Nb3Ag2 (I4/mmm) / r2SCAN+D3(BJ) / density of states within about 0.2 eV of the Fermi level: 0.622 states/eV per atom
AgMnSe2 (P-3m1, no. 164), (11-20) facet, 5.6 Å thick layer / r2SCAN meta-GGA / density of states within about 0.2 eV of the Fermi level: 0.409 states/eV per atom / spin polarisation near the Fermi level: 99.94 % / largest spin moment on one atom: 4.227 μB